First-principles data

V7WO16 (space group Fmmm) / r2SCAN / calculated density: 5.50 g cm⁻³ / E_hull (compound itself excluded from the hull): 11 meV atom⁻¹ / crystal binding energy relative to isolated atoms: 6.18 eV/atom / electronic density of states at the Fermi level N(EF): 0.36 per eV per atom
Li2Lu2CO2 (space group R-3m) / r2SCAN / calculated density: 8.34 g cm⁻³ / E_hull (compound itself excluded from the hull): 25 meV atom⁻¹ / crystal binding energy relative to isolated atoms: 5.56 eV/atom
LuB (space group P6/mmm) / r2SCAN+rVV10 / calculated density: 9.90 g cm⁻³ / E_hull (compound itself excluded from the hull): 110 meV atom⁻¹ / crystal binding energy relative to isolated atoms: 5.93 eV/atom / electronic density of states at the Fermi level N(EF): 0.71 per eV per atom
RbMo3Te3 (space group P63/m) / r2SCAN / calculated density: 6.24 g cm⁻³ / crystal binding energy relative to isolated atoms: 4.09 eV/atom
Ni5Be4Si4 (space group P-43m) / r2SCAN / calculated density: 5.06 g cm⁻³ / E_hull (compound itself excluded from the hull): 103 meV atom⁻¹ / crystal binding energy relative to isolated atoms: 4.74 eV/atom / electronic density of states at the Fermi level N(EF): 0.43 per eV per atom
HfTi2N3 (space group P-3m1) / r2SCAN / calculated density: 8.55 g cm⁻³ / E_hull (compound itself excluded from the hull): 37 meV atom⁻¹ / crystal binding energy relative to isolated atoms: 6.91 eV/atom / electronic density of states at the Fermi level N(EF): 0.35 per eV per atom
Li2Mn2GeAs (space group P4mm) / r2SCAN / calculated density: 4.41 g cm⁻³ / E_hull (compound itself excluded from the hull): 78 meV atom⁻¹ / crystal binding energy relative to isolated atoms: 3.18 eV/atom / electronic density of states at the Fermi level N(EF): 0.40 per eV per atom
YZrFe4 (space group F-43m) / r2SCAN / calculated density: 7.09 g cm⁻³ / E_hull (compound itself excluded from the hull): 34 meV atom⁻¹ / crystal binding energy relative to isolated atoms: 4.82 eV/atom / electronic density of states at the Fermi level N(EF): 0.31 per eV per atom
TlS (space group Fm-3m) / r2SCAN / calculated density: 8.07 g cm⁻³ / E_hull (compound itself excluded from the hull): 59 meV atom⁻¹ / crystal binding energy relative to isolated atoms: 2.80 eV/atom / electronic density of states at the Fermi level N(EF): 0.58 per eV per atom [experiment: TlS (tetragonal, I4/mcm): density = 7.62 g/cm³]
Hf3TiNi2Pd2Ge4 (space group Cmm2) / r2SCAN / calculated density: 9.64 g cm⁻³ / E_hull (compound itself excluded from the hull): 66 meV atom⁻¹ / crystal binding energy relative to isolated atoms: 5.48 eV/atom
cubic perovskite PbMoO3 (space group Pm-3m) / r2SCAN / calculated density: 9.04 g cm⁻³ / E_hull (compound itself excluded from the hull): 109 meV atom⁻¹ / crystal binding energy relative to isolated atoms: 5.10 eV/atom / electronic density of states at the Fermi level N(EF): 0.31 per eV per atom
Ag2CdGeTe4 (space group I-4m2) / r2SCAN / calculated density: 7.30 g cm⁻³ / E_hull (compound itself excluded from the hull): 111 meV atom⁻¹ / crystal binding energy relative to isolated atoms: 2.58 eV/atom / electronic density of states at the Fermi level N(EF): 0.45 per eV per atom